Computed values

Q: What does optB86b-vdW on r²SCAN geometries give for La diffusion via vacancies in pentatitanium trisilicide (Ti$_5$Si$_3$) [P6$_3$/mcm] (on the Ti sublattice, in a pair with one Ti vacancy) (remark: not checked against measurements)?
A: The solute-vacancy binding energy (positive if they attract) is 0.58 eV.